| formula | space group | method | enthalpy of formation [eV/atom] |
|---|---|---|---|
| Rb4NaPu3O12 | C2/m | r2SCAN+U | -2.45 |
| monoclinic Gd2Re2C3 | C2/m | r²SCAN | -0.37 |